Simulation summary

[GGA-PBEsol] trigonal TaMoN2 in P-3m1: DOS within ~0.2 eV of E_F = 0.393 states/eV per atom, average Fermi velocity = 6.190 10⁵ m/s